Simulation summary

When an O atom (bonded to 2 In and 1 Zn at 1.95 to 2.07 Å) in amorphous InGaZnO4 of low density (5.24 g/cm³) (defect-free, quenched sample 6) is calculated with LAK on r2SCAN geometries (remark: such values missed their lab check; a learned potential made the glass), the ¹⁷O quadrupole coupling C_Q (eQV_zz/h) is 3.91 MHz.
When Zr on Si's site next to interstitial H in alpha-quartz SiO2 (P3221) (charge +1, C1 symmetry) is calculated with HSE06 at r2SCAN's lattice, the bond length r(H–O) in the defect centre is 0.986 Å and the H···O distance from the defect H atom to the nearest acceptor it points toward is 1.942 Å.